Computed values

Within PBE+D3(BJ), the point defect P_S (site 3 of 4) in Ta3NbS8 (C2/m) (doped with 12.5% phosphorus) is found to have a unit-cell edge length a of 23.77 Å, a lattice constant b of 3.332 Å, a cell parameter along the c axis of 5.784 Å, an average distance from the dopant site to its 3 nearest neighbors of 2.473 Å and a volume change per atom of -0.146 %.

Ga3Al5As4Sb4 (P3m1) was studied in PBEsol, where its unit-cell edge length a equals 4.176 Å and its cell parameter along the c axis equals 27.52 Å.

Within MACE-MPA-0 (machine-learned potential), SrCaRu2O6 (I-42m) is found to have a formation energy from the elements of -1.9 eV/atom.

The (100) surface plane of In2AlNSb2 (I-4m2) (film 4.1 angstroms in thickness) was studied in PBEsol, where its surface energy equals 0.4 J/m2.

Within r2SCAN, a neutral C-on-Si antisite in SnSi4C5 (I-4) (40-atom cell, from the pure elements) is found to have a defect formation energy of 4.1 eV.

Within MACE-MPA-0 (machine-learned potential), the (100) surface plane of low cristobalite (SiO2) (film 7.6 angstroms in thickness) is found to have a surface energy of 0.5 J/m2. Experiment gives SiO2 (amorphous) a mean surface energy of 0.27 J/m² (surface enthalpy).

Within r2SCAN, the neutral point defect N_i in Ti (Fm-3m) (periodic cell with 27 atoms) is found to have a maximum host-atom displacement of 0.049 Å.

Zn substituting for Mo in HfMo2 (Fd-3m) (1 in 16) was studied in PBEsol, where its unit-cell edge length a equals 7.477 Å, its average distance from the dopant site to its 6 nearest neighbors equals 2.655 Å and its volume change per atom equals -0.489 %.

The (110) surface plane of BaCa (Pm-3m) (film 9.8 angstroms in thickness) was studied in WC, where its density of states within about 0.2 eV of the Fermi energy equals 1.206 states/eV per atom.

Within PBE+D3(BJ), In2Al2GaAs5 (C2) is found to have a conduction-band effective mass of 0.05 m₀.

Within PBE+D3(BJ), Sb4Se3Te3 (Pmn21) is found to have a calculated lowest direct band-gap energy E_dir of 0.444 eV.

Within PBE+D3(BJ), a two-dimensional (2D) nanosheet of Cr2MoS6 (C2/m) (2-layer-thick film) is found to have a WF of 5.6 eV.

Within PBEsol, the (110) surface plane of rutile GeO2 (P42/mnm) (film 9.4 angstroms in thickness) is found to have a mean nearest-neighbour distance of 1.860 Å, an extent of the slab's atomic coordinates along the surface normal of 8.757 Å and a shortest nearest-neighbor distance of 1.815 Å.

Within HSE06+D4, CdZn3SO3 (Pm) ((001) biaxial strain ε∥ = +1.5%, ordered-cell indexing) is found to have a calculated largest gap near EF of 1.604 eV and a calculated highest occupied to lowest unoccupied eigenvalue gap of 1.604 eV.

Within revPBE+D3, the (010) surface plane of GeSi2N4 (P21/m) (film 5.9 angstroms in thickness) (remark: doubtful: it includes the strain energy of another functional's geometry) is found to have a surface energy of 2.6 J/m2.

Si substituting for P (site 1 of 3) in a sheet of GeP (1 in 18) was studied in PBE (remark: doubtful: it includes the strain energy of another functional's geometry), where its substitutional energy equals 1.5 eV.

The (11-20) surface plane of ZnCd2Se2Te (P3m1) (film 8.8 angstroms in thickness) was studied in HSE06@PBE, where its ionization potential (IP) equals 6.1 eV.

B substituting for Zn (site 3 of 3) in CoZn3O4 (Pm) (1 in 12) was studied in PBEsol (remark: doubtful), where its density of states within about 0.4 eV of the Fermi energy equals 0.192 states/eV per atom.

Within PBE, the (11-20) surface of Ga3PAs2 (P3m1) (3.9 Å film) is found to have an electron affinity (EA) of 3.6 eV.

Within PBE, the neutral point defect V_Ga in GaAl (C2/m) (36-atom simulation cell, Al-rich chemical potentials) (remark: doubtful: it includes the strain energy of another functional's geometry) is found to have a defect formation energy of 0.2 eV.

The neutral point defect Al_In in InGaAl2N4 (Pm) (periodic cell with 32 atoms) was studied in PBE, where its avg. 1NN radial relaxation around the defect (+ outward, − inward) equals -0.201 Å and its maximum host-atom displacement equals 0.206 Å.

Within PBE, Ba2SrTiMoO8 (R3m) is found to have a mean atomic volume of 17 Å³/atom.

ScN (I4/mmm) ((001) biaxial strain, ε∥ = -3%) was studied in PBE, where its unit-cell edge length a equals 3.094 Å and its cell parameter along the c axis equals 4.602 Å.

Within PET-OMat-S (machine-learned potential), a neutral Al vacancy (site 2 of 2) in GaAl2N3 (P3m1) (under +2% of biaxial strain in the (0001) plane ({111} on the underlying cubic axes), 24-atom cell, from the pure elements) is found to have a defect formation energy of 8.7 eV.